Computed values

compound, symmetry, case, theory, ΔE_f [eV atom⁻¹], measured
C14 Laves phase KAu2, -, -, r2SCAN meta-GGA, -0.34, -
ordered Mg0.5Hg0.5Te, R-3m, -, r2SCAN+rVV10, -0.45, -
1T-PdSe2, P-3m1, -, r2SCAN+rVV10, -0.32, -
Dy3SbO6, I213, -, r2SCAN meta-GGA, -3.21, -
TlBiSi2O6, P-1, -, r2SCAN meta-GGA, -2.24, -
ordered In0.75Ga0.25N, Pmn21, -, r2SCAN+rVV10, -0.28, -
silver bismuth disulfide, R-3m, -, r2SCAN+rVV10, -0.33, "AgBiS2 (phase not stated): formation enthalpy = -118.6 kJ/mol (298 K, EMF)"
praseodymium oxytelluride, I4/mmm, -, r2SCAN meta-GGA, -3.13, -
indium gallium zinc oxide, P2/m, -, r2SCAN+rVV10, -1.94, -
Bi8Ge3O18, P1, -, r2SCAN meta-GGA, -1.48, -
CuNb8Si2S16F6, R3m, -, vdW-DF3-opt2, -1.57, -
OsAsP, Pmn21, -, r2SCANh, -0.50, -
PbZr23Sn8O64, P-42m, -, r2SCAN meta-GGA, -3.14, -
CaMgGe3, Pm-3n, -, r2SCAN meta-GGA, -0.19, -
Ti2V3B2N3, Cmmm, -, r2SCAN meta-GGA, -1.38, -
Cr5Al8, I4/m, -, r2SCAN meta-GGA, -0.11, "Cr5Al8 (γ2, R3m): formation enthalpy = -197 kJ/mol, or -0.157 eV/atom"
Fe10GaB3, Fm-3m, -, r2SCAN meta-GGA, -0.09, -
Nb11WB12O, Pm, no spin, r2SCAN meta-GGA, -0.77, -
Tl8Al4Si2Te3S11, P1, -, r2SCAN+rVV10, -0.77, -
Ni2RuSi3, Pmm2, -, r2SCAN meta-GGA, -0.44, -
Hf4Ge4Si4H, Cm, no spin, r2SCAN meta-GGA, -0.38, -
Ba7BiCu4Ir4O24, P1, -, r2SCAN+U, -1.78, -
Ni8Zn6SnGe, C2/m, -, r2SCAN meta-GGA, -0.21, -
Sr4Ru7Sb8, C2/m, -, SCAN, -0.54, -
Pd3Ag2Au4, P31m, -, r2SCAN meta-GGA, -0.08, -
Ga32As7P24N, P-43m, -, r2SCANh, -0.51, -
Sn6SiO8, P63mc, -, HSE06 hybrid DFT, -1.55, -
Ba2HfZrO6, Fm-3m, -, r2SCAN meta-GGA, -3.62, -
MgHg4SeS4, P1, -, r2SCAN+rVV10, -0.47, -
CsIr4Si4, Cmmm, -, r2SCAN meta-GGA, -0.31, -
Sc2NiSi, Fm-3m, -, r2SCAN+rVV10, -0.57, -
Y2ScNi, Pnma, -, revTPSS, -0.19, -